Calculations on Al3AgTi2 (Cmmm) ((010) plane strained biaxially by +1.5%, remaining dimensions unchanged) with PET-OMat-S (machine-learned potential) yield a lowest optical phonon at the zone centre (negative if imaginary) of 84.98 cm⁻¹.
Calculations on Al3GaP3Sb (P3m1) with r2SCAN meta-GGA yield a lowest optical phonon at the zone centre (negative if imaginary) of 55.32 cm⁻¹.
Calculations on Bi2HgInP2 (Pm) (lattice fixed to that of InHgBi2As2) with PET-OMat-S (machine-learned potential) yield a lowest optical phonon at the zone centre (negative if imaginary) of 30.88 cm⁻¹.
Calculations on AuLu2LiO2Te2 (P-4m2) with DFT (PBEsol) yield a lowest optical phonon at the zone centre (negative if imaginary) of 34.47 cm⁻¹.